According to r²SCAN-D4//ωB97X-D3(BJ), gaseous GaMe2(PH3) (name: dimethyl(phosphine)gallium) (remark: not checked against measurements) has a vertical ionization energy of 6.20 eV, an adiabatic ionization energy of 5.34 eV, a vertical electron affinity of 0.25 eV, an adiabatic electron affinity of 0.68 eV and an anion vertical detachment energy of 1.19 eV. At the CCSD(T)//ωB97X-D3(BJ) level, gaseous Te(NH2)2 (name: diamidotellurium) (remark: not checked against measurements) shows a vertical ionization energy of 8.33 eV, an adiabatic ionization energy of 7.81 eV, an adiabatic electron affinity of 0.20 eV and an anion vertical detachment energy of 1.36 eV. According to r²SCAN-D4//ωB97X-D3(BJ), gaseous GeCl3 (name: trichlorogermyl radical) (remark: not checked against measurements) has a vertical ionization energy of 9.63 eV, an adiabatic ionization energy of 8.60 eV, a vertical electron affinity of 2.77 eV, an adiabatic electron affinity of 3.71 eV and an anion vertical detachment energy of 4.29 eV. At the CCSD(T)//ωB97X-D3(BJ) level, gaseous SnCl2(C2H4) (name: dichloro(ethylene)tin) (remark: not checked against measurements) shows a vertical ionization energy of 9.58 eV, an adiabatic ionization energy of 9.04 eV, a vertical electron affinity of 0.60 eV, an adiabatic electron affinity (the anion is in loosely held pieces) of 1.44 eV and an anion vertical detachment energy (the anion is in loosely held pieces) of 1.84 eV. At the PBE0-D3(BJ)//ωB97X-D3(BJ) level, gaseous W(CO)(N2) (name: carbonyl(dinitrogen)tungsten) (remark: not checked against measurements; a ground state's spin is unsure) shows a vertical ionization energy of 6.93 eV, an adiabatic ionization energy of 6.82 eV and an adiabatic electron affinity of 1.55 eV. At the CCSD(T)//ωB97X-D3(BJ) level, gaseous HfHF3 (name: trifluorohydridohafnium) (remark: not checked against measurements) shows a vertical ionization energy of 11.99 eV, an adiabatic ionization energy of 11.09 eV, an adiabatic electron affinity of 0.23 eV and an anion vertical detachment energy of 1.57 eV. At the r²SCAN-D4//ωB97X-D3(BJ) level, gaseous MoSF2 (name: difluorosulfidomolybdenum) (remark: not checked against measurements) shows a vertical ionization energy of 9.20 eV, an adiabatic ionization energy of 8.82 eV, a vertical electron affinity of 1.66 eV, an adiabatic electron affinity of 2.04 eV and an anion vertical detachment energy of 2.22 eV. At the PBE0-D3(BJ)//ωB97X-D3(BJ) level, gaseous Ru(CO)2(PH3) (name: dicarbonyl(phosphine)ruthenium) (remark: not checked against measurements) shows a vertical ionization energy of 6.90 eV, an adiabatic ionization energy of 6.75 eV, a vertical electron affinity of 0.97 eV, an adiabatic electron affinity of 1.30 eV and an anion vertical detachment energy of 1.74 eV. At the r²SCAN-D4//ωB97X-D3(BJ) level, gaseous La(tBu)Cl2 (name: (tert-butyl)dichlorolanthanum) (remark: not checked against measurements) shows a vertical ionization energy of 7.52 eV, an adiabatic ionization energy (the cation is rearranged) of 6.70 eV, a vertical electron affinity of 1.00 eV, an adiabatic electron affinity of 1.10 eV and an anion vertical detachment energy of 1.16 eV. According to r²SCAN-D4//ωB97X-D3(BJ), gaseous SbH2(NEtMe) (name: (ethylmethylamido)dihydridoantimony) (remark: not checked against measurements) has a vertical ionization energy of 7.90 eV. According to PBE0-D3(BJ)//ωB97X-D3(BJ), gaseous HfO2 (name: hafnium dioxide) (remark: not checked against measurements) has a vertical ionization energy of 9.01 eV, a vertical electron affinity of 2.09 eV, an adiabatic electron affinity of 2.10 eV and an anion vertical detachment energy of 2.24 eV. According to PBE0-D3(BJ)//ωB97X-D3(BJ), gaseous SnH2(SiH3) (name: dihydrido(silyl)tin) (remark: not checked against measurements) has a vertical ionization energy of 7.92 eV, an adiabatic ionization energy of 7.20 eV, a vertical electron affinity of 1.40 eV, an adiabatic electron affinity of 2.11 eV and an anion vertical detachment energy of 2.63 eV. According to PBE0-D3(BJ)//ωB97X-D3(BJ), gaseous PdH (name: palladium monohydride) (remark: not checked against measurements) has a vertical ionization energy of 8.77 eV, an adiabatic ionization energy of 8.74 eV, a vertical electron affinity of 1.12 eV, an adiabatic electron affinity of 1.13 eV and an anion vertical detachment energy of 1.12 eV. At the r²SCAN-D4//ωB97X-D3(BJ) level, gaseous P(O)H2 (name: dihydridooxophosphorus) (remark: not checked against measurements) shows a vertical ionization energy of 9.94 eV, an adiabatic ionization energy of 9.12 eV, a vertical electron affinity of 1.20 eV, an adiabatic electron affinity of 1.69 eV and an anion vertical detachment energy of 1.95 eV. At the r²SCAN-D4//ωB97X-D3(BJ) level, gaseous Pt(PF3) (name: (trifluorophosphine)platinum) (remark: not checked against measurements) shows a vertical ionization energy of 9.10 eV, an adiabatic ionization energy of 8.83 eV, a vertical electron affinity of 1.20 eV, an adiabatic electron affinity of 1.42 eV and an anion vertical detachment energy of 1.59 eV. According to r²SCAN-D4//ωB97X-D3(BJ), gaseous C6F14 (name: perfluorohexane) (remark: this method's mean absolute error is over its lab check's limit) has a vertical ionization energy of 11.26 eV. According to ωB97M-V//ωB97X-D3(BJ), gaseous MoCpCl (name: chloro(cyclopentadienyl)molybdenum) (remark: not checked against measurements) has a vertical ionization energy of 6.81 eV, an adiabatic ionization energy of 6.64 eV, a vertical electron affinity of 0.85 eV, an adiabatic electron affinity of 0.92 eV and an anion vertical detachment energy of 0.90 eV. At the PBE0-D3(BJ)//ωB97X-D3(BJ) level, gaseous AlCl2(NiPr2) (name: dichloro(diisopropylamido)aluminium) shows a vertical ionization energy of 8.28 eV. According to ωB97M-V//ωB97X-D3(BJ), gaseous GeMe2Cl (name: chlorodimethylgermanium) (remark: not checked against measurements) has a vertical ionization energy of 7.98 eV, an adiabatic ionization energy of 6.89 eV, a vertical electron affinity of 1.19 eV, an adiabatic electron affinity of 2.05 eV and an anion vertical detachment energy of 2.62 eV. According to B2GP-PLYP-D3(BJ)//ωB97X-D3(BJ), gaseous Hf(NEtMe)4 (name: tetrakis(ethylmethylamido)hafnium (TEMAH)) (remark: not checked against measurements) has a vertical ionization energy of 7.35 eV and an adiabatic ionization energy of 6.81 eV. According to r²SCAN-D4//ωB97X-D3(BJ), gaseous AlFBr2 (name: dibromofluoroaluminium) (remark: this method's mean absolute error is over its lab check's limit) has a vertical ionization energy of 10.72 eV. At the B2GP-PLYP-D3(BJ)//ωB97X-D3(BJ) level, gaseous TaOCl2 (name: dichlorooxotantalum) (remark: not checked against measurements) shows a vertical ionization energy of 9.05 eV, an adiabatic ionization energy of 8.59 eV, a vertical electron affinity of 1.83 eV, an adiabatic electron affinity of 1.90 eV and an anion vertical detachment energy of 1.96 eV. At the CCSD(T)//ωB97X-D3(BJ) level, gaseous ScF2 (name: scandium difluoride) (remark: not checked against measurements) shows a vertical ionization energy of 7.16 eV, a vertical electron affinity of 1.31 eV, an adiabatic electron affinity of 1.35 eV and an anion vertical detachment energy of 1.42 eV. At the CCSD(T)//ωB97X-D3(BJ) level, gaseous InF3(CO) (name: carbonyltrifluoroindium) (remark: not checked against measurements) shows a vertical ionization energy of 13.76 eV, an adiabatic ionization energy (the cation is rearranged) of 11.83 eV and a vertical electron affinity of 0.51 eV.